Computed values

- wurtzite cadmium sulphide (space group P6$_3$mc, #186), As on the Cd site: r2SCAN+rVV10 closest arsenic–sulfur distance, charge state +3 2.21 Å, off-centre displacement of the As atom at charge +3 0.01 Å